formula  symmetry  case  functional  bulk modulus [GPa]
cubic ordered CaMg0.75Cd0.25  Im-3m  -  PET-OMat-S (machine-learned potential)  25
CuHg2BSe2S2  C2  1 + 1 superlattice  MACE-MPA-0+D3(BJ) (machine-learned potential)  64
tetragonal CdPbZr6 intermetallic  P4/nmm  (2+2) SL  PET-MAD-S 1.6 (machine-learned potential)  86
orthorhombic Y2GaSn2 intermetallic  Immm  -  PET-OMat-S (machine-learned potential)  61
tetragonal Fe2Pt2NiAuCu2  P-4m2  (1+1) SL  EAM (force field)  171
tetragonal MgPt2In intermetallic  P4/mmm  -  MACE-MPA-0 (machine-learned potential)  133
tetragonal CrFeNi8 intermetallic  P4/m  (1+1) SL  MEAM (force field)  184
hexagonal lanthanum gold zinc germanide (La2AuZnGe2)  P-6m2  -  PET-MAD-S 1.6 (machine-learned potential)  70
tetragonal Zr4TaWAu2 intermetallic  P4/mmm  (1+1) SL  SevenNet-l3i5 (machine-learned potential)  135
monoclinic cadmium zinc mercury sulfide (Cd2ZnHgS4)  Pc  (2+2) SL  Stillinger-Weber (force field)  66
AlGaTeSSe  Cc  1 + 1 superlattice  PET-OMAD-S (machine-learned potential)  23
PdTeSe  P3m1  1 + 1 superlattice  optB88-vdW  56
zinc-blende Si0.5Ge0.5  F-43m  -  r²SCAN  85
SnGeO4  P-421m  2 + 2 superlattice  PET-OMat-S (machine-learned potential)  179
CrRu2ZnGa  P4/mmm  1 + 1 superlattice  MACE-MPA-0 (machine-learned potential)  183
tetragonal zirconium silicide (Zr2Si)  P4/nmm  -  PET-MAD-S 1.6 (machine-learned potential)  110
triclinic Ni2GaSiGe2  P1  -  PET-OMat-S (machine-learned potential)  124
orthorhombic copper nickel oxide (CuNiO2)  Pmmm  (3+3) SL  MACE-MPA-0 (machine-learned potential)  109
monoclinic Cd2In2BiSbSe2  Pm  (1+1) SL  PET-OMat-S (machine-learned potential)  36
SrCaAgMg  Pm  1 + 1 superlattice  PET-MAD-S 1.6 (machine-learned potential)  25
monoclinic LaBrClI  Pm  (1+1) SL  MACE-MPA-0 (machine-learned potential)  23
AlGaN2  P3m1  3 + 3 superlattice  GGA-PBEsol  195
hexagonal ordered Ta0.5Nb0.5B2  P6/mmm  (2+2) SL  GGA-PBEsol  310
ZrPdGa  P63/mmc  -  GGA-PBEsol  146
monoclinic Sr2MgZnP2F2  P21/m  (2+2) SL  PET-MAD-S 1.6+D3(BJ) (machine-learned potential)  64
Ti6HfAl  P-3m1  2 + 2 superlattice  PET-OMAD-S (machine-learned potential)  107
CaIrPtSiGe  Pmm2  1 + 1 superlattice  SevenNet-0 (machine-learned potential)  127
triclinic Ag2Au2SnGeO4  P-1  (2+2) SL  SevenNet-l3i5 (machine-learned potential)  57
trigonal nickel platinum oxide (NiPtO4)  P-3m1  (1+1) SL  rVV10  79
orthorhombic TiRhCu2Ni2 intermetallic  Imm2  (1+1) SL  PET-OMat-S (machine-learned potential)  185
YCu2Ni2In  P-4m2  2 + 2 superlattice  PET-OMat-S (machine-learned potential)  112
Nb2SnSiAs2  P21/m  2 + 2 superlattice  PET-OMat-S (machine-learned potential)  127